Computed values

Compound & Space group & Case & Method & Remark & Result \\
\hline
CdAu2SnS4 & Pmma & - & r2SCAN & - & calculated energy band gap 0.21 eV \\
monoclinic TlCuHfTe3 & P2_1/m & - & HSE06 & - & calculated direct gap Eg^dir 0.83 eV \\
tetragonal ordered In0.5Ga0.5N (111) & I-42d & - & r2SCAN & may be polar & surface energy per unit area 2.16 J m-2 \\
rhombohedral YSc2Zr2N5 & R3m & - & r2SCAN & - & relative width of the superconducting gap distribution on the Fermi surface in r2SCAN, with any spin-orbit coupling correction 35 %; clean-limit London penetration depth (r2SCAN, with any spin-orbit correction) 45 nm; r2SCAN superconducting coherence length in the clean limit, including any spin-orbit correction 615 nm; λ⟨ω²⟩ (r2SCAN, with any SOC correction) 905 meV²; logarithmically averaged phonon energy ħω_log 39.4 meV \\
monoclinic AlHF2 & Cc & - & r2SCAN & - & density 2.70 g cm⁻³; E_coh per atom 4.49 eV/atom \\
triclinic Sn(NH3)ICl & P-1 & - & rev-vdW-DF2 & - & cell volume per atom 19.2 Å³/atom \\
tetragonal K5Ni2O4F & P4/nmm & - & r²SCAN+U & - & G 17 GPa; E 43 GPa \\
orthorhombic LaPtO & Cmcm & gap: HSE06 & r²SCAN, with independent particles & - & film thickness required to reach an optical density of 3 at 193 nm 78 nm; film refractive index at 193 nm 1.74; optical constant k of the film at 193 nm 1.37 \\